We ran PBEsol ΔSCF on r2SCAN geometries on a Sb-on-Sn substitution adjacent to the Sn vacancy (Sb_Sn–V_Sn) in rutile tin(IV) oxide (charge -3, atom: O with 2 Sn at 1.92 to 1.95 Å, 2.2 Å from the defect) (remark: such values missed their lab check) and found that its O 1s binding energy shift with respect to the pristine bulk is -2.46 eV. We ran r2SCAN ΔSCF on an O atom (of a hydroxyl; neighbours Zn at 2.01 Å (which has 4 O), Zn at 2.12 Å (4 O), In at 2.34 Å (5 O); H at 0.972 Å; 0.97 Å from the defect) at interstitial H (charge -1; as a hydroxyl; nearest metals Zn at 2.4 Å, Zn at 2.6 Å, In at 2.7 Å, In at 2.7 Å and Zn at 2.8 Å) in amorphous In-Ga-Zn oxide (In:Ga:Zn = 2:1:3) (remark: a learned potential made the glass; it may ionize in a larger cell; metals trap two of the electrons, and in HSE06 such forms are almost never as stable as charge +1; includes a lasting rearrangement of the glass; without the cell's charged background, about 0.2 eV higher per unit of positive charge) and found that its O 1s core-level shift (CLS) from the mean O binding energy in the pristine film is 1.37 eV.